First-principles data

Q: What does r2SCAN+U shifted to the HSE06 gap give for Ag$_3$Fe(AsO$_4$)$_2$ (No. 12)?
A: The long-wavelength refractive index is 2.04, the high-frequency relative permittivity is 4.18, the index of refraction n for 589 nm light is 2.13, the zero-frequency electronic birefringence Δn(0) is 0.031, the birefringence value (Δn) at λ = 589 nm is 0.036 and the direct optical absorption onset E$_{onset}$ at 1 μm⁻¹ is 2.93 eV.

Task: estimate the r2SCAN+rVV10 shifted to the HSE06 gap result for BaCaAs2 (P-62m).
Answer: long-wavelength refractive index 2.78, high-frequency relative permittivity 7.75, index of refraction n for 589 nm light 3.34, zero-frequency electronic birefringence Δn(0) 0.610, birefringence value (Δn) at λ = 589 nm 1.263 and direct optical absorption onset E$_{onset}$ at 1 μm⁻¹ 1.60 eV

Task: estimate the r2SCAN shifted to the HSE06 gap result for Y$_4$Si$_2$O$_7$S$_3$ (No. 141).
Answer: long-wavelength refractive index 2.16, high-frequency relative permittivity 4.65, index of refraction n for 589 nm light 2.23, zero-frequency electronic birefringence Δn(0) 0.002, birefringence value (Δn) at λ = 589 nm 0.004 and Abbe coefficient 22

Q: What does r2SCAN+rVV10 shifted to the HSE06 gap give for Rb2K3S3 (I4/m)?
A: The long-wavelength refractive index is 1.85, the high-frequency relative permittivity is 3.41, the index of refraction n for 589 nm light is 1.90, the zero-frequency electronic birefringence Δn(0) is 0.074, the birefringence value (Δn) at λ = 589 nm is 0.083 and the Abbe coefficient is 20.